LDA run on Ba-doped SrTiO3 perovskite (3 Ba replacing Sr per 4 f.u.), lowest arrangement found, (110) film at -2% biaxial strain, space group Pmm2, pseudocubic axes a ≤ b, single domain at 0 K and fixed strain (remark: the same calculation in r2SCAN+rVV10 missed its lab check; for one orientation of the dopants; seems to include a switch that may be irreversible; the cell is polar, so this may be a frozen ferroelectric's response; r2SCAN+rVV10 missed a lab check of how strain shifts anatase's soft mode; omits the quantum motion that keeps real SrTiO3 non-polar) finished: field-induced polarization perpendicular to the film at 1 MV/cm, for the softer field polarity = 52.71 μC cm⁻², out-of-plane energy storage density at 1 MV/cm (softer polarity) = 2.81 J/cm³
LDA run on rock-salt MgO supercell with 2 of its 16 Mg atoms replaced by Be, one quasi-random cell, (001) film at +1% biaxial strain, space group P1, pseudocubic axes a ≤ b, single domain at 0 K and fixed strain (remark: not checked against measurements; r2SCAN+rVV10 missed a lab check of how strain shifts anatase's soft mode; r2SCAN+rVV10 misses the rise in permittivity seen in real (Be,Mg)O films) finished: field-induced polarization perpendicular to the film at 1 MV/cm, for the softer field polarity = 0.71 μC cm⁻², out-of-plane energy storage density at 1 MV/cm (softer polarity) = 0.35 J/cm³
PBEsol run on Al-substituted rutile TiO2 (16-f.u. supercell, 2 Al_Ti, 1 oxygen vacancy), lowest arrangement found, (110) film strained 50% of the way to the lattice of RuO2, space group Cm, the ideal rutile cell's axes a ≤ b, single domain at 0 K and fixed strain (remark: the same calculation in r2SCAN+rVV10 missed its lab check; the rutile cell can't hold a distortion that may lower it; for one orientation of the dopants; the cell is polar, so this may be a frozen ferroelectric's response; r2SCAN+rVV10 missed a lab check of how strain shifts anatase's soft mode; undoped rutile TiO2 comes out much too soft) finished: field-induced polarization perpendicular to the film at 1 MV/cm, for the softer field polarity = 7.87 μC cm⁻², out-of-plane energy storage density at 1 MV/cm (softer polarity) = 3.96 J/cm³
LDA run on rutile-type TiO2 with 1 Si substituted for Ti per 8 formula units, (110) film at +2% biaxial strain, space group P1, the ideal rutile cell's axes a ≤ b, single domain at 0 K and fixed strain (remark: the same calculation in r2SCAN+rVV10 missed its lab check; functionals disagree on how polar it is; for one orientation of the dopants; seems to include a switch that may be irreversible; the cell is polar, so this may be a frozen ferroelectric's response; r2SCAN+rVV10 missed a lab check of how strain shifts anatase's soft mode; undoped rutile TiO2 comes out much too soft) finished: field-induced polarization perpendicular to the film at 1 MV/cm, for the softer field polarity = 16.71 μC cm⁻², out-of-plane energy storage density at 1 MV/cm (softer polarity) = 3.50 J/cm³
PBEsol run on rutile TiO2 supercell (8 formula units) containing 1 interstitial H plus 1 Al substituting for Ti, (110) film commensurately strained to a IrO2 substrate, minimum-energy configuration among those examined, P1, ideal rutile axes ordered a ≤ b, single domain, 0 K, all strains held constant (remark: the same calculation in r2SCAN+rVV10 missed its lab check; the cell is polar, so this may be a frozen ferroelectric's response; r2SCAN+rVV10 missed a lab check of how strain shifts anatase's soft mode; undoped rutile TiO2 comes out much too soft) finished: field-induced polarization perpendicular to the film at 1 MV/cm, for the softer field polarity = 7.58 μC cm⁻², out-of-plane energy storage density at 1 MV/cm (softer polarity) = 3.91 J/cm³
r²SCAN+rVV10 with PBEsol's Born charges and ε∞ run on Al-substituted rutile TiO2 (16-f.u. supercell, 2 Al_Ti, 1 oxygen vacancy), lowest-energy arrangement identified, coherent (110) epitaxial film on IrO2, Cm, a ≤ b in the ideal rutile setting, single-domain constant-strain response at 0 K (remark: this method missed its lab check; the rutile cell can't hold a distortion that may lower it; for one orientation of the dopants; the cell is polar, so this may be a frozen ferroelectric's response; r2SCAN+rVV10 missed a lab check of how strain shifts anatase's soft mode; undoped rutile TiO2 comes out much too soft) finished: field-induced polarization perpendicular to the film at 1 MV/cm, for the softer field polarity = 4.38 μC cm⁻², out-of-plane energy storage density at 1 MV/cm (softer polarity) = 2.19 J/cm³
r²SCAN+rVV10 with PBEsol's Born charges and ε∞ run on SrTiO3 in its perovskite form, film with -0.5% equibiaxial strain in the (001) plane, I4cm symmetry, axes apc ≤ bpc, monodomain, cell fully clamped, 0 K (remark: this method missed its lab check; functionals disagree on whether it's polar; seems to include a switch that may be irreversible; the cell is polar, so this may be a frozen ferroelectric's response; r2SCAN+rVV10 missed a lab check of how strain shifts anatase's soft mode; omits the quantum motion that keeps real SrTiO3 non-polar) finished: field-induced polarization perpendicular to the film at 1 MV/cm, for the softer field polarity = 35.16 μC cm⁻², out-of-plane energy storage density at 1 MV/cm (softer polarity) = 3.76 J/cm³
LDA run on Ba-doped SrTiO3 perovskite (1 Ba replacing Sr per 4 f.u.), (001) film at -2% biaxial strain, space group Cmm2, pseudocubic axes a ≤ b, single domain at 0 K and fixed strain (remark: the same calculation in r2SCAN+rVV10 missed its lab check; for one orientation of the dopants; the cell is polar, so this may be a frozen ferroelectric's response; r2SCAN+rVV10 missed a lab check of how strain shifts anatase's soft mode; omits the quantum motion that keeps real SrTiO3 non-polar) finished: field-induced polarization perpendicular to the film at 1 MV/cm, for the softer field polarity = 6.44 μC cm⁻², out-of-plane energy storage density at 1 MV/cm (softer polarity) = 3.51 J/cm³
LDA run on rutile TiO2 with 1 Sn for Ti in 8 formula units, (101) film clamped to the lattice of MoO2, space group P1, the ideal rutile cell's axes, single domain at 0 K and fixed strain (remark: the same calculation in r2SCAN+rVV10 missed its lab check; for one orientation of the dopants; the cell is polar, so this may be a frozen ferroelectric's response; r2SCAN+rVV10 missed a lab check of how strain shifts anatase's soft mode; undoped rutile TiO2 comes out much too soft) finished: field-induced polarization perpendicular to the film at 1 MV/cm, for the softer field polarity = 12.71 μC cm⁻², out-of-plane energy storage density at 1 MV/cm (softer polarity) = 5.15 J/cm³
r²SCAN+rVV10 with PBEsol's Born charges and ε∞ run on rock-salt MgO supercell with 2 of its 16 Mg atoms replaced by Be, one quasi-random cell, (001) film clamped to the lattice of NbN, space group P1, pseudocubic axes a ≤ b, single domain at 0 K and fixed strain (remark: not checked against measurements; r2SCAN+rVV10 missed a lab check of how strain shifts anatase's soft mode; r2SCAN+rVV10 misses the rise in permittivity seen in real (Be,Mg)O films) finished: field-induced polarization perpendicular to the film at 1 MV/cm, for the softer field polarity = 0.56 μC cm⁻², out-of-plane energy storage density at 1 MV/cm (softer polarity) = 0.28 J/cm³
r²SCAN+rVV10 with PBEsol's Born charges and ε∞ run on rutile TiO2, monodomain P1 phase at 0 K, epitaxially strained in the (101) plane to match MoO2, ideal rutile parent axes, fixed-strain conditions (remark: this method missed its lab check; r2SCAN+rVV10 missed a lab check of how strain shifts anatase's soft mode; undoped rutile TiO2 comes out much too soft) finished: field-induced polarization perpendicular to the film at 1 MV/cm, for the softer field polarity = 11.17 μC cm⁻², out-of-plane energy storage density at 1 MV/cm (softer polarity) = 5.62 J/cm³
r²SCAN+rVV10 with PBEsol's Born charges and ε∞ run on Al-substituted rutile TiO2 (8-f.u. supercell, 2 Al_Ti, 1 oxygen vacancy), lowest-energy configuration found, (001) film under +1% biaxial strain, space group Cm, ideal rutile axes with a ≤ b, single domain at 0 K and constant strain (remark: this method missed its lab check; r2SCAN+rVV10 missed a lab check of how strain shifts anatase's soft mode; undoped rutile TiO2 comes out much too soft) finished: field-induced polarization perpendicular to the film at 1 MV/cm, for the softer field polarity = 6.28 μC cm⁻², out-of-plane energy storage density at 1 MV/cm (softer polarity) = 3.13 J/cm³
PBEsol run on NaTaO3 in its perovskite form, (001) film at +3% biaxial strain, space group Cc, pseudocubic axes a ≤ b, single domain at 0 K and fixed strain (remark: the same calculation in r2SCAN+rVV10 missed its lab check; the cell is polar, so this may be a frozen ferroelectric's response; r2SCAN+rVV10 missed a lab check of how strain shifts anatase's soft mode; the soft mode is very sensitive to the pseudopotentials) finished: field-induced polarization perpendicular to the film at 1 MV/cm, for the softer field polarity = 5.27 μC cm⁻², out-of-plane energy storage density at 1 MV/cm (softer polarity) = 2.58 J/cm³
LDA run on perovskite SrTiO3 with 4 Ba for Sr in 8 formula units, one quasi-random cell, (001) film at 0% biaxial strain, space group Cc, pseudocubic axes a ≤ b, single domain at 0 K and fixed strain (remark: the same calculation in r2SCAN+rVV10 missed its lab check; for one orientation of the dopants; seems to include a switch that may be irreversible; the cell is polar, so this may be a frozen ferroelectric's response; r2SCAN+rVV10 missed a lab check of how strain shifts anatase's soft mode; omits the quantum motion that keeps real SrTiO3 non-polar) finished: field-induced polarization perpendicular to the film at 1 MV/cm, for the softer field polarity = 35.11 μC cm⁻², out-of-plane energy storage density at 1 MV/cm (softer polarity) = 3.49 J/cm³
LDA run on rutile TiO2 with 1 Al for Ti and 1 Ta for Ti in 8 formula units, lowest arrangement found, (101) film clamped to the lattice of MoO2, space group P1, the ideal rutile cell's axes, single domain at 0 K and fixed strain (remark: the same calculation in r2SCAN+rVV10 missed its lab check; for one orientation of the dopants; r2SCAN+rVV10 missed a lab check of how strain shifts anatase's soft mode; undoped rutile TiO2 comes out much too soft) finished: field-induced polarization perpendicular to the film at 1 MV/cm, for the softer field polarity = 8.34 μC cm⁻², out-of-plane energy storage density at 1 MV/cm (softer polarity) = 4.10 J/cm³
r²SCAN+rVV10 with PBEsol's Born charges and ε∞ run on Ga-substituted rutile TiO2 (8-f.u. supercell, 2 Ga_Ti, 1 oxygen vacancy), most stable configuration found, (101)-oriented film coherently strained on IrO2, P1 symmetry, axes of the ideal rutile cell, monodomain, 0 K, fixed strain (remark: this method missed its lab check; for one orientation of the dopants; r2SCAN+rVV10 missed a lab check of how strain shifts anatase's soft mode; undoped rutile TiO2 comes out much too soft) finished: field-induced polarization perpendicular to the film at 1 MV/cm, for the softer field polarity = 7.04 μC cm⁻², out-of-plane energy storage density at 1 MV/cm (softer polarity) = 3.59 J/cm³
r²SCAN+rVV10 with PBEsol's Born charges and ε∞ run on TiO2 in the anatase structure with Ti-site substitution of 1 Hf per 8 f.u., (101) film at +2% biaxial strain, space group P1, the ideal anatase cell's axes, single domain at 0 K and fixed strain (remark: this method missed its lab check; the cell is polar, so this may be a frozen ferroelectric's response; r2SCAN+rVV10 missed a lab check of how strain shifts anatase's soft mode) finished: field-induced polarization perpendicular to the film at 1 MV/cm, for the softer field polarity = 4.51 μC cm⁻², out-of-plane energy storage density at 1 MV/cm (softer polarity) = 2.23 J/cm³
LDA run on Ga-substituted rutile TiO2 (8-f.u. supercell, 2 Ga_Ti, 1 oxygen vacancy), most stable arrangement found, (001)-oriented film, +2% in-plane biaxial strain, P1 symmetry, axes of the ideal rutile cell, a ≤ b, monodomain, clamped-cell response at 0 K (remark: the same calculation in r2SCAN+rVV10 missed its lab check; the cell is polar, so this may be a frozen ferroelectric's response; r2SCAN+rVV10 missed a lab check of how strain shifts anatase's soft mode; undoped rutile TiO2 comes out much too soft) finished: field-induced polarization perpendicular to the film at 1 MV/cm, for the softer field polarity = 4.59 μC cm⁻², out-of-plane energy storage density at 1 MV/cm (softer polarity) = 2.29 J/cm³
r²SCAN+rVV10 with PBEsol's Born charges and ε∞ run on perovskite SrTiO3 with 3 Ba for Sr in 4 formula units, lowest arrangement found, (001) film clamped to the lattice of SrVO3, space group P4mm, pseudocubic axes a ≤ b, single domain at 0 K and fixed strain (remark: this method missed its lab check; functionals give different forms of the perovskite cell; for one orientation of the dopants; the cell is polar, so this may be a frozen ferroelectric's response; r2SCAN+rVV10 missed a lab check of how strain shifts anatase's soft mode; omits the quantum motion that keeps real SrTiO3 non-polar) finished: field-induced polarization perpendicular to the film at 1 MV/cm, for the softer field polarity = 1.54 μC cm⁻², out-of-plane energy storage density at 1 MV/cm (softer polarity) = 0.76 J/cm³
PBEsol run on rock-salt MgO supercell with 2 of its 16 Mg atoms replaced by Be, one quasi-random cell, (001) film clamped to the lattice of VN, space group P1, pseudocubic axes a ≤ b, single domain at 0 K and fixed strain (remark: not checked against measurements; r2SCAN+rVV10 missed a lab check of how strain shifts anatase's soft mode; r2SCAN+rVV10 misses the rise in permittivity seen in real (Be,Mg)O films) finished: field-induced polarization perpendicular to the film at 1 MV/cm, for the softer field polarity = 1.08 μC cm⁻², out-of-plane energy storage density at 1 MV/cm (softer polarity) = 0.54 J/cm³
LDA run on rutile-type TiO2 with 1 Si substituted for Ti per 8 formula units, monodomain P1 phase at 0 K, epitaxially strained in the (101) plane to match MoO2, ideal rutile parent axes, fixed-strain conditions (remark: the same calculation in r2SCAN+rVV10 missed its lab check; the cell is polar, so this may be a frozen ferroelectric's response; r2SCAN+rVV10 missed a lab check of how strain shifts anatase's soft mode; undoped rutile TiO2 comes out much too soft) finished: field-induced polarization perpendicular to the film at 1 MV/cm, for the softer field polarity = 5.42 μC cm⁻², out-of-plane energy storage density at 1 MV/cm (softer polarity) = 2.72 J/cm³
LDA run on SrTiO3 in its perovskite form, (001) film clamped to the lattice of CaRuO3, space group I4cm, pseudocubic axes a ≤ b, single domain at 0 K and fixed strain (remark: the same calculation in r2SCAN+rVV10 missed its lab check; seems to include a switch that may be irreversible; the cell is polar, so this may be a frozen ferroelectric's response; r2SCAN+rVV10 missed a lab check of how strain shifts anatase's soft mode; omits the quantum motion that keeps real SrTiO3 non-polar) finished: field-induced polarization perpendicular to the film at 1 MV/cm, for the softer field polarity = 43.05 μC cm⁻², out-of-plane energy storage density at 1 MV/cm (softer polarity) = 2.58 J/cm³
PBEsol run on rutile TiO2 with 2 Al for Ti and 1 O vacancy in 16 formula units, lowest arrangement found, (001) film at +2% biaxial strain, space group Cm, the ideal rutile cell's axes a ≤ b, single domain at 0 K and fixed strain (remark: the same calculation in r2SCAN+rVV10 missed its lab check; the rutile cell can't hold a distortion that may lower it; seems to include a switch that may be irreversible; the cell is polar, so this may be a frozen ferroelectric's response; r2SCAN+rVV10 missed a lab check of how strain shifts anatase's soft mode; undoped rutile TiO2 comes out much too soft) finished: field-induced polarization perpendicular to the film at 1 MV/cm, for the softer field polarity = 42.84 μC cm⁻², out-of-plane energy storage density at 1 MV/cm (softer polarity) = 4.19 J/cm³
r²SCAN+rVV10 with PBEsol's Born charges and ε∞ run on BaTiO3 in its perovskite form, (111) film clamped to the lattice of SrRuO3, space group R3m, pseudocubic axes a ≤ b ≤ c, single domain at 0 K and fixed strain (remark: this method missed its lab check; the cell is polar, so this may be a frozen ferroelectric's response; r2SCAN+rVV10 missed a lab check of how strain shifts anatase's soft mode) finished: field-induced polarization perpendicular to the film at 1 MV/cm, for the softer field polarity = 5.11 μC cm⁻², out-of-plane energy storage density at 1 MV/cm (softer polarity) = 2.72 J/cm³
LDA run on Hf-doped SrTiO3 perovskite (1 Hf replacing Ti per 4 f.u.), P4 phase, (001) film epitaxially constrained to the SrVO3 lattice, pseudocubic axes a ≤ b, single domain at constant strain and 0 K (remark: the same calculation in r2SCAN+rVV10 missed its lab check; for one orientation of the dopants; the cell is polar, so this may be a frozen ferroelectric's response; r2SCAN+rVV10 missed a lab check of how strain shifts anatase's soft mode; omits the quantum motion that keeps real SrTiO3 non-polar) finished: field-induced polarization perpendicular to the film at 1 MV/cm, for the softer field polarity = 3.56 μC cm⁻², out-of-plane energy storage density at 1 MV/cm (softer polarity) = 1.79 J/cm³
r²SCAN+rVV10 with PBEsol's Born charges and ε∞ run on rutile-type TiO2 with 1 Ge substituted for Ti per 8 formula units, film orientation (110), coherent with RuO2 substrate, space group Cm (No. 8), ideal rutile basis with a ≤ b, single domain, temperature 0 K, constant strain (remark: this method missed its lab check; for one orientation of the dopants; the cell is polar, so this may be a frozen ferroelectric's response; r2SCAN+rVV10 missed a lab check of how strain shifts anatase's soft mode; undoped rutile TiO2 comes out much too soft) finished: field-induced polarization perpendicular to the film at 1 MV/cm, for the softer field polarity = 14.85 μC cm⁻², out-of-plane energy storage density at 1 MV/cm (softer polarity) = 5.66 J/cm³
PBEsol run on Al-substituted rutile TiO2 (8-f.u. supercell, 2 Al_Ti, 1 oxygen vacancy), lowest-energy arrangement identified, coherent (110) epitaxial film on IrO2, Cm, a ≤ b in the ideal rutile setting, single-domain constant-strain response at 0 K (remark: the same calculation in r2SCAN+rVV10 missed its lab check; the cell is polar, so this may be a frozen ferroelectric's response; r2SCAN+rVV10 missed a lab check of how strain shifts anatase's soft mode; undoped rutile TiO2 comes out much too soft) finished: field-induced polarization perpendicular to the film at 1 MV/cm, for the softer field polarity = 2.67 μC cm⁻², out-of-plane energy storage density at 1 MV/cm (softer polarity) = 1.36 J/cm³
PBEsol run on SrTiO3 in its perovskite form, (001) film clamped to the lattice of SrVO3, space group I4cm, pseudocubic axes a ≤ b, single domain at 0 K and fixed strain (remark: the same calculation in r2SCAN+rVV10 missed its lab check; the cell is polar, so this may be a frozen ferroelectric's response; r2SCAN+rVV10 missed a lab check of how strain shifts anatase's soft mode; omits the quantum motion that keeps real SrTiO3 non-polar) finished: field-induced polarization perpendicular to the film at 1 MV/cm, for the softer field polarity = 5.51 μC cm⁻², out-of-plane energy storage density at 1 MV/cm (softer polarity) = 2.97 J/cm³
r²SCAN+rVV10 with PBEsol's Born charges and ε∞ run on CaTiO3 in its perovskite form, (001) film at -2% biaxial strain, space group Pm, pseudocubic axes a ≤ b, single domain at 0 K and fixed strain (remark: this method missed its lab check; seems to include a switch that may be irreversible; the cell is polar, so this may be a frozen ferroelectric's response; r2SCAN+rVV10 missed a lab check of how strain shifts anatase's soft mode; r2SCAN+rVV10 overestimates undoped CaTiO3's permittivity) finished: field-induced polarization perpendicular to the film at 1 MV/cm, for the softer field polarity = 47.08 μC cm⁻², out-of-plane energy storage density at 1 MV/cm (softer polarity) = 2.49 J/cm³
PBEsol run on rutile TiO2 with 2 Sc for Ti and 1 O vacancy in 8 formula units, lowest arrangement found, (110) film clamped to the lattice of SnO2, space group Cm, the ideal rutile cell's axes a ≤ b, single domain at 0 K and fixed strain (remark: the same calculation in r2SCAN+rVV10 missed its lab check; for one orientation of the dopants; the cell is polar, so this may be a frozen ferroelectric's response; r2SCAN+rVV10 missed a lab check of how strain shifts anatase's soft mode; undoped rutile TiO2 comes out much too soft) finished: field-induced polarization perpendicular to the film at 1 MV/cm, for the softer field polarity = 2.71 μC cm⁻², out-of-plane energy storage density at 1 MV/cm (softer polarity) = 1.37 J/cm³
PBEsol run on rutile TiO2 with 1 Ti replaced by Al and 1 by Ta in a supercell of 8 formula units, lowest-energy configuration found, (110) film under 0% biaxial strain, space group Cm, ideal rutile axes with a ≤ b, single domain at 0 K and constant strain (remark: the same calculation in r2SCAN+rVV10 missed its lab check; for one orientation of the dopants; the cell is polar, so this may be a frozen ferroelectric's response; r2SCAN+rVV10 missed a lab check of how strain shifts anatase's soft mode; undoped rutile TiO2 comes out much too soft) finished: field-induced polarization perpendicular to the film at 1 MV/cm, for the softer field polarity = 14.78 μC cm⁻², out-of-plane energy storage density at 1 MV/cm (softer polarity) = 8.18 J/cm³
PBEsol run on rutile TiO2 supercell (8 formula units) containing 1 interstitial H plus 1 Al substituting for Ti, most stable configuration found, (101)-oriented film coherently strained on SnO2, P1 symmetry, axes of the ideal rutile cell, monodomain, 0 K, fixed strain (remark: the same calculation in r2SCAN+rVV10 missed its lab check; for one orientation of the dopants; the cell is polar, so this may be a frozen ferroelectric's response; r2SCAN+rVV10 missed a lab check of how strain shifts anatase's soft mode; undoped rutile TiO2 comes out much too soft) finished: field-induced polarization perpendicular to the film at 1 MV/cm, for the softer field polarity = 5.85 μC cm⁻², out-of-plane energy storage density at 1 MV/cm (softer polarity) = 2.93 J/cm³